Relaxed structures from a DFT study of MoCl4 adsorbed on Si-terminated Mo3Si(110) precovered with 3.7 N(CH3)2 per nm²

They can include metastable forms and reference structures, such as a clean host or a free molecule. Learned potentials proposed many of the starting structures, and made any amorphous part.

A slab (C10Cl4H30Mo49N5Si24), relaxed in rev-vdW-DF2 with the first 32 atoms held:
122
Lattice="11.9807 0 0 -3.9936 11.2955 0 0 0 25" pbc="T T F"
Si 5.99 0 6
Si 9.984 1.412 6
Si 1.997 2.824 6
Si 5.99 4.236 6
Si -1.997 5.648 6
Si 1.997 7.06 6
Si 5.99 8.472 6
Si -1.997 9.884 6
Mo 0.499 0.706 6.865
Mo 3.494 0.706 6.865
Mo -0.499 3.53 6.865
Mo 8.486 3.53 6.865
Mo 4.493 6.354 6.865
Mo 7.488 6.354 6.865
Mo 0.499 9.178 6.865
Mo 3.494 9.178 6.865
Mo 7.987 0.706 7.729
Mo 5.99 2.118 7.729
Mo 3.994 3.53 7.729
Mo 1.997 4.942 7.729
Mo 0 6.354 7.729
Mo -1.997 7.766 7.729
Mo 7.987 9.178 7.729
Mo 5.99 10.589 7.729
Mo 1.498 2.118 8.594
Mo 10.483 2.118 8.594
Mo 6.489 4.942 8.594
Mo 9.485 4.942 8.594
Mo 2.496 7.766 8.594
Mo 5.491 7.766 8.594
Mo -1.498 10.589 8.594
Mo 1.498 10.589 8.594
Si -0.001 0.03 9.419
Si 3.999 1.398 9.424
Si -0.002 4.231 9.439
Si 4.002 5.65 9.438
Si 7.985 7.056 9.434
Si 0.014 8.473 9.441
Si 7.988 2.834 9.466
Si 3.977 9.878 9.464
Mo 9.403 0.651 10.336
Mo 6.578 0.757 10.333
Mo 5.456 3.448 10.32
Mo 2.54 3.627 10.289
Mo -1.455 6.404 10.327
Mo -2.53 9.114 10.306
Mo 6.525 9.278 10.252
Mo 1.465 6.293 10.351
Mo 2.001 0.693 11.127
Mo 0.005 2.117 11.14
Mo 5.993 6.363 11.11
Mo 9.98 3.524 11.181
Mo 8.012 4.959 11.176
Mo 3.977 7.749 11.154
Mo 1.997 9.165 11.201
Mo -0.002 10.577 11.157
Mo 4.394 1.994 11.958
Mo 0.438 4.877 12.047
Mo 8.468 7.717 12.007
Mo -0.464 7.81 12.009
Mo 7.575 10.64 11.978
Mo 3.526 5.061 12.114
Mo 7.601 2.202 12.255
Mo 4.393 10.497 12.254
Si 6.11 8.534 12.594
Si 6.006 0.097 12.749
Si 2.038 2.906 12.655
Si 5.933 4.24 12.684
Si 10.027 1.329 12.754
Si -1.998 9.84 12.813
Si -1.977 5.693 12.882
Si 1.952 7 12.932
N 4.89 4.741 14.105
H 5.909 6.594 14.222
H 0.889 9.177 14.418
H 3.043 0.644 14.533
Mo 8.09 0.693 14.497
N -2.001 10.124 14.55
N 10.224 1.249 14.58
H 4.465 2.713 14.565
Cl 7.565 3 14.645
N 9.801 5.638 14.633
H 7.728 5.866 14.648
H 6.89 10.523 14.597
N 1.738 7.275 14.663
Cl 4.419 9.589 14.657
H 10.09 3.353 14.756
C 5.224 5.987 14.826
H 0.153 0.465 14.95
H -0.123 5.404 14.941
H 8.814 8.418 14.867
Cl 5.717 0.299 15.04
H 4.333 6.597 14.999
C 11.084 0.182 15.107
H -0.29 2.657 15.132
C 4.485 3.693 15.063
C 10.6 2.512 15.235
C 1.203 8.499 15.22
C -1.392 11.235 15.248
H 2.326 5.356 15.274
C 8.563 5.829 15.355
C -2.619 9.173 15.448
H 3.48 3.885 15.464
C -1.035 5.619 15.513
C 2.079 6.332 15.709
H 5.704 5.756 15.792
H 1.951 9.014 15.848
H 1.858 0.486 15.861
H 5.203 3.635 15.897
H 8.569 6.765 15.942
H 0.324 8.285 15.859
H -0.607 10.883 15.94
H -0.905 6.59 16.028
H 8.389 5.004 16.07
H -1.867 8.659 16.077
H -3.334 9.67 16.131
H 10.879 0.051 16.182
H 10.33 2.464 16.302
H -1.149 4.849 16.299
H 2.931 6.687 16.32
H 1.236 6.202 16.409
Cl 8.309 0.716 16.921

A slab (C10Cl4H30Mo49N5Si24), relaxed in rev-vdW-DF2 with the first 32 atoms held:
122
Lattice="11.9807 0 0 -3.9936 11.2955 0 0 0 25" pbc="T T F"
Si 5.99 0 6
Si 9.984 1.412 6
Si 1.997 2.824 6
Si 5.99 4.236 6
Si -1.997 5.648 6
Si 1.997 7.06 6
Si 5.99 8.472 6
Si -1.997 9.884 6
Mo 0.499 0.706 6.865
Mo 3.494 0.706 6.865
Mo -0.499 3.53 6.865
Mo 8.486 3.53 6.865
Mo 4.493 6.354 6.865
Mo 7.488 6.354 6.865
Mo 0.499 9.178 6.865
Mo 3.494 9.178 6.865
Mo 7.987 0.706 7.729
Mo 5.99 2.118 7.729
Mo 3.994 3.53 7.729
Mo 1.997 4.942 7.729
Mo 0 6.354 7.729
Mo -1.997 7.766 7.729
Mo 7.987 9.178 7.729
Mo 5.99 10.589 7.729
Mo 1.498 2.118 8.594
Mo 10.483 2.118 8.594
Mo 6.489 4.942 8.594
Mo 9.485 4.942 8.594
Mo 2.496 7.766 8.594
Mo 5.491 7.766 8.594
Mo -1.498 10.589 8.594
Mo 1.498 10.589 8.594
Si 4.005 1.427 9.444
Si 8.005 2.836 9.421
Si 0.004 4.228 9.438
Si 4.006 5.663 9.427
Si 7.966 7.064 9.426
Si -0.015 8.472 9.447
Si 3.992 9.875 9.448
Si 7.985 11.286 9.442
Mo 9.462 0.609 10.336
Mo 6.554 0.788 10.268
Mo 5.45 3.479 10.343
Mo 2.559 3.594 10.318
Mo 1.453 6.305 10.324
Mo -1.445 6.404 10.325
Mo -2.574 9.103 10.334
Mo 6.503 9.274 10.348
Mo 1.998 0.701 11.112
Mo -0.025 2.092 11.141
Mo 9.968 3.524 11.12
Mo 7.995 4.95 11.13
Mo 1.985 9.164 11.142
Mo 0.018 10.611 11.11
Mo 5.988 6.362 11.173
Mo 3.973 7.777 11.165
Mo 7.52 2.229 12.005
Mo 0.486 4.854 12.014
Mo 3.572 5.082 11.989
Mo 8.404 7.586 11.999
Mo 4.431 2.072 12.128
Mo -0.425 7.812 12.076
Mo 4.421 10.477 12.231
Mo 7.527 10.719 12.263
Si 5.988 0.14 12.612
Si 9.874 1.395 12.724
Si 1.964 2.818 12.674
Si 6.071 8.532 12.746
Si -1.943 9.859 12.663
Si 5.998 4.262 12.834
Si -1.95 5.654 12.835
Si 1.946 7.018 12.894
N 3.104 2.509 14.076
N -1.183 9.016 14.09
H 0.196 4.297 14.227
H 0.483 10.318 14.23
H 2.805 0.445 14.269
Mo 5.921 10.665 14.42
H 7.59 2.5 14.549
H -1.062 3.063 14.54
H 3.409 4.594 14.456
N -1.76 5.088 14.495
H 9.003 7.96 14.528
N 6.344 4.237 14.56
N 2.191 6.997 14.642
Cl 3.495 10.382 14.61
Cl -3.721 11.14 14.639
H 4.208 7.609 14.679
C -0.754 4.097 14.79
C 3.025 1.303 14.907
C -0.069 9.606 14.854
C 3.289 3.638 14.996
H 5.974 6.262 14.984
H 0.206 6.403 15.044
C -2.081 8.346 15.046
C 6.779 2.974 15.147
H 5.976 2.22 15.238
H 8.463 5.931 15.243
H 0.633 8.825 15.162
H 3.995 1.145 15.405
C 3.394 7.349 15.365
C 6.047 5.296 15.503
H -1.557 7.508 15.519
H 4.18 3.467 15.61
C 9.259 5.252 15.562
C 1.165 6.537 15.56
H 2.239 1.398 15.675
H 2.412 3.724 15.661
H 8.817 4.286 15.849
H -2.424 9.052 15.819
H -0.449 10.123 15.752
H -0.485 4.122 15.861
H 1.456 5.581 16.035
H 3.715 6.507 16
H 3.222 8.206 16.039
Cl 9.616 1.065 16.103
H 7.202 3.139 16.149
H 5.108 5.134 16.06
Cl 6.242 9.001 16.129
H 6.837 5.381 16.264
H 1.03 7.263 16.384
H 9.739 5.675 16.468

A slab (C10Cl4H30Mo49N5Si24, net moment 0.5 μB), relaxed in rev-vdW-DF2 with the first 32 atoms held:
122
Lattice="11.9807 0 0 -3.9936 11.2955 0 0 0 25" pbc="T T F"
Si 5.99 0 6
Si 9.984 1.412 6
Si 1.997 2.824 6
Si 5.99 4.236 6
Si -1.997 5.648 6
Si 1.997 7.06 6
Si 5.99 8.472 6
Si -1.997 9.884 6
Mo 0.499 0.706 6.865
Mo 3.494 0.706 6.865
Mo -0.499 3.53 6.865
Mo 8.486 3.53 6.865
Mo 4.493 6.354 6.865
Mo 7.488 6.354 6.865
Mo 0.499 9.178 6.865
Mo 3.494 9.178 6.865
Mo 7.987 0.706 7.729
Mo 5.99 2.118 7.729
Mo 3.994 3.53 7.729
Mo 1.997 4.942 7.729
Mo 0 6.354 7.729
Mo -1.997 7.766 7.729
Mo 7.987 9.178 7.729
Mo 5.99 10.589 7.729
Mo 1.498 2.118 8.594
Mo 10.483 2.118 8.594
Mo 6.489 4.942 8.594
Mo 9.485 4.942 8.594
Mo 2.496 7.766 8.594
Mo 5.491 7.766 8.594
Mo -1.498 10.589 8.594
Mo 1.498 10.589 8.594
Si 11.972 0.017 9.433
Si 3.971 1.384 9.413
Si 7.999 2.824 9.434
Si -0.003 4.229 9.436
Si 3.993 5.657 9.416
Si 0.011 8.48 9.433
Si 7.991 7.071 9.461
Si 4.002 9.875 9.481
Mo 5.438 3.432 10.239
Mo 6.575 0.745 10.31
Mo 2.545 3.63 10.327
Mo 1.47 6.297 10.336
Mo -1.447 6.438 10.303
Mo -2.536 9.112 10.333
Mo 6.514 9.248 10.331
Mo 9.403 0.656 10.355
Mo 1.997 0.68 11.149
Mo 7.98 4.944 11.12
Mo 5.955 6.328 11.115
Mo 0 10.566 11.13
Mo -0.011 2.128 11.171
Mo 9.967 3.527 11.163
Mo 3.966 7.728 11.193
Mo 2.003 9.171 11.174
Mo 4.452 1.99 11.932
Mo 0.406 4.915 12.011
Mo 7.558 10.697 11.967
Mo 8.448 7.685 12.119
Mo -0.442 7.825 12.078
Mo 7.535 2.202 12.184
Mo 3.498 4.973 12.206
Mo 4.433 10.522 12.299
Si 2.019 2.819 12.637
Si 5.883 4.177 12.559
Si 5.993 0.042 12.716
Si -1.968 5.736 12.68
Si 6.054 8.452 12.735
Si 9.973 1.395 12.817
Si -1.991 9.867 12.84
Si 1.98 7.082 12.886
N 2.655 3.741 14.111
N 7.076 7.816 14.134
H 6.33 5.832 14.152
H 4.402 6.806 14.336
H 4.313 2.407 14.394
Mo 7.893 0.896 14.5
H 1.879 0.964 14.487
H 9.551 3.778 14.486
H 0.808 4.775 14.463
N 9.948 1.697 14.649
Cl 7.1 3.197 14.639
N 2.361 7.14 14.605
N -1.769 10.193 14.559
Cl 4.456 9.888 14.749
C 6.854 6.529 14.811
H 7.913 9.652 14.763
C 3.696 3.122 14.963
C 1.597 4.234 15.016
H 6.879 11.142 15.019
Cl 1.578 11.283 14.956
C 10.072 3.08 15.146
H 7.826 6.087 15.083
H -1.47 8.178 15.09
C 2.185 0.189 15.202
H -0.846 3.353 15.171
C 3.671 6.872 15.152
H 0.377 7.371 15.209
C 7.5 8.738 15.196
C 10.851 0.852 15.443
H -0.121 1.285 15.408
H 4.374 3.887 15.367
C -1.385 9.185 15.526
H 3.171 0.45 15.619
H 1.145 3.381 15.552
C 1.389 7.457 15.624
H 3.701 5.921 15.721
H 6.26 6.67 15.731
H 3.235 2.579 15.805
H 2.015 4.919 15.761
H 3.985 7.668 15.849
H 8.286 8.245 15.783
H 6.662 8.973 15.872
H -0.352 9.352 15.866
H 1.47 0.174 16.049
H 1.536 8.482 16.014
H 9.649 3.143 16.161
H -2.031 9.238 16.423
H 10.503 0.799 16.486
H 1.463 6.765 16.485
Cl 7.924 1.069 16.926

A slab (C10Cl4H30Mo49N5Si24), relaxed in rev-vdW-DF2 with the first 32 atoms held:
122
Lattice="11.9807 0 0 -3.9936 11.2955 0 0 0 25" pbc="T T F"
Si 5.99 0 6
Si 9.984 1.412 6
Si 1.997 2.824 6
Si 5.99 4.236 6
Si -1.997 5.648 6
Si 1.997 7.06 6
Si 5.99 8.472 6
Si -1.997 9.884 6
Mo 0.499 0.706 6.865
Mo 3.494 0.706 6.865
Mo -0.499 3.53 6.865
Mo 8.486 3.53 6.865
Mo 4.493 6.354 6.865
Mo 7.488 6.354 6.865
Mo 0.499 9.178 6.865
Mo 3.494 9.178 6.865
Mo 7.987 0.706 7.729
Mo 5.99 2.118 7.729
Mo 3.994 3.53 7.729
Mo 1.997 4.942 7.729
Mo 0 6.354 7.729
Mo -1.997 7.766 7.729
Mo 7.987 9.178 7.729
Mo 5.99 10.589 7.729
Mo 1.498 2.118 8.594
Mo 10.483 2.118 8.594
Mo 6.489 4.942 8.594
Mo 9.485 4.942 8.594
Mo 2.496 7.766 8.594
Mo 5.491 7.766 8.594
Mo -1.498 10.589 8.594
Mo 1.498 10.589 8.594
Si 11.972 0.017 9.427
Si 3.988 1.391 9.422
Si 7.986 2.825 9.434
Si -0.003 4.241 9.447
Si 3.983 5.636 9.43
Si 0.003 8.479 9.43
Si 4.001 9.871 9.448
Si 7.98 7.072 9.464
Mo 9.415 0.641 10.328
Mo 6.579 0.754 10.333
Mo 5.446 3.428 10.268
Mo 2.506 3.582 10.33
Mo 1.453 6.289 10.348
Mo -1.455 6.419 10.332
Mo -2.541 9.121 10.325
Mo 6.539 9.28 10.362
Mo 1.986 0.699 11.144
Mo 9.969 3.517 11.104
Mo 7.994 4.946 11.147
Mo 5.969 6.312 11.114
Mo 3.952 7.741 11.123
Mo 1.997 9.191 11.149
Mo 0.008 10.618 11.118
Mo 0.006 2.124 11.177
Mo 4.396 2.058 11.999
Mo 3.482 4.971 12.043
Mo -0.398 7.876 11.997
Mo 0.408 4.827 12.093
Mo 8.479 7.727 12.119
Mo 7.641 10.744 12.082
Mo 7.577 2.227 12.215
Mo 4.37 10.502 12.235
Si 5.854 4.193 12.615
Si 5.954 8.366 12.618
Si 5.99 0.116 12.731
Si 9.935 1.314 12.704
Si -2.01 5.707 12.758
Si -1.914 9.829 12.828
Si 1.995 2.875 12.898
Si 1.991 7.071 12.857
N 7.11 8.253 14.018
N -0.896 5.085 14.079
H 6.941 10.406 14.1
H 10.44 3.068 14.199
H 3.447 0.555 14.37
Mo 7.951 0.784 14.409
H 0.195 1.275 14.479
H 3.979 5.888 14.505
H 6.715 6.226 14.473
N -1.304 9.877 14.5
N 1.953 2.428 14.603
Cl 7.541 3.185 14.598
H -0.295 7.041 14.569
N 2.387 7.275 14.554
Cl 4.326 9.707 14.589
C 7.339 9.54 14.703
H 0.668 10.64 14.817
C -1.207 3.877 14.853
H 0.978 8.77 14.873
H 8.383 9.715 14.936
C -0.39 10.924 14.938
C 7.002 7.15 14.993
H 3.619 3.622 15.095
C -0.431 6.068 15.056
C 1.005 1.498 15.187
C 3.395 6.489 15.227
H -2.239 8.137 15.23
H -0.301 3.561 15.382
C 1.712 8.19 15.444
H 1.48 0.546 15.476
H 0.534 5.741 15.471
H 7.972 6.983 15.487
C 2.874 2.982 15.586
H 9.983 4.078 15.593
C -1.668 8.997 15.602
H 6.737 9.619 15.623
H 4.102 7.148 15.765
H 6.25 7.388 15.764
H -1.162 6.166 15.879
H 2.412 8.899 15.916
H 2.953 5.8 15.971
H -0.535 11.132 16.01
Cl 9.697 1.006 16.065
H 0.548 1.918 16.1
H 3.421 2.186 16.122
H -0.772 8.622 16.119
Cl 6.423 0.597 16.25
H 2.327 3.579 16.342
H 1.193 7.656 16.264
H -2.268 9.532 16.365

A slab (C10H30Mo48N5Si24), relaxed in rev-vdW-DF2 with the first 32 atoms held:
117
Lattice="11.9807 0 0 -3.9936 11.2955 0 0 0 25" pbc="T T F"
Si 5.99 0 6
Si 9.984 1.412 6
Si 1.997 2.824 6
Si 5.99 4.236 6
Si -1.997 5.648 6
Si 1.997 7.06 6
Si 5.99 8.472 6
Si -1.997 9.884 6
Mo 0.499 0.706 6.865
Mo 3.494 0.706 6.865
Mo -0.499 3.53 6.865
Mo 8.486 3.53 6.865
Mo 4.493 6.354 6.865
Mo 7.488 6.354 6.865
Mo 0.499 9.178 6.865
Mo 3.494 9.178 6.865
Mo 7.987 0.706 7.729
Mo 5.99 2.118 7.729
Mo 3.994 3.53 7.729
Mo 1.997 4.942 7.729
Mo 0 6.354 7.729
Mo -1.997 7.766 7.729
Mo 7.987 9.178 7.729
Mo 5.99 10.589 7.729
Mo 1.498 2.118 8.594
Mo 10.483 2.118 8.594
Mo 6.489 4.942 8.594
Mo 9.485 4.942 8.594
Mo 2.496 7.766 8.594
Mo 5.491 7.766 8.594
Mo -1.498 10.589 8.594
Mo 1.498 10.589 8.594
Si 0.005 0.018 9.425
Si 3.989 1.402 9.434
Si 7.996 2.844 9.442
Si 4.004 5.655 9.442
Si 7.984 7.054 9.446
Si 0 8.466 9.443
Si -0.003 4.229 9.455
Si 3.989 9.876 9.45
Mo 9.433 0.648 10.335
Mo 6.548 0.79 10.292
Mo 5.431 3.463 10.341
Mo 2.55 3.615 10.299
Mo 1.472 6.28 10.344
Mo -1.461 6.403 10.334
Mo -2.546 9.118 10.331
Mo 6.543 9.265 10.287
Mo 1.989 0.691 11.141
Mo -0.01 2.115 11.14
Mo 6.001 6.361 11.13
Mo 1.991 9.156 11.146
Mo 9.977 3.524 11.177
Mo 7.993 4.931 11.165
Mo 3.983 7.752 11.17
Mo -0.016 10.566 11.154
Mo 4.411 1.989 12.014
Mo 8.458 7.712 12.041
Mo -0.469 7.799 12.028
Mo 7.557 10.666 12.035
Mo 7.511 2.167 12.096
Mo 0.472 4.897 12.066
Mo 3.567 5.037 12.116
Mo 4.449 10.535 12.051
Si 6.045 0.057 12.65
Si 2.045 2.896 12.654
Si 5.979 4.212 12.742
Si 6.069 8.567 12.656
Si 9.977 1.371 12.815
Si -1.965 5.663 12.858
Si 1.976 7.023 12.876
Si -2.005 9.834 12.855
N 4.878 4.698 14.152
H 5.522 6.711 14.273
H -0.133 2.793 14.448
H 8.824 3.506 14.415
H 3.098 9.177 14.407
N 10.417 1.254 14.529
H -0.019 11.172 14.476
H 4.372 2.674 14.579
N 9.671 5.427 14.577
N 1.977 7.413 14.601
N -1.837 10.126 14.592
C 5.143 5.918 14.929
H 4.969 11.079 14.928
C 4.484 3.639 15.096
C 8.809 4.38 15.082
H 0.863 5.697 15.096
H -1.519 7.305 15.115
H 8.338 9.14 15.055
C -0.607 2.13 15.184
H 7.756 4.721 15.172
C 2.59 8.588 15.184
C -0.861 11.027 15.168
H 2.696 0.73 15.387
H 4.21 6.266 15.398
C 9.625 0.477 15.469
C -2.116 6.489 15.549
C -2.909 9.813 15.522
H 3.515 3.888 15.561
C 1.388 6.53 15.588
H 0.188 1.549 15.688
H 5.888 5.726 15.725
H 1.836 9.238 15.673
H -3.444 10.728 15.845
H 5.249 3.524 15.888
H 8.895 6.911 15.88
H 10.882 2.756 15.951
H 3.34 8.312 15.953
H 8.995 1.132 16.105
H 9.139 4.064 16.089
H -0.468 10.616 16.118
H 6.283 11.177 16.134
H 0.661 7.074 16.22
H 2.158 6.105 16.266
H -1.599 6.103 16.448
H -2.507 9.327 16.431
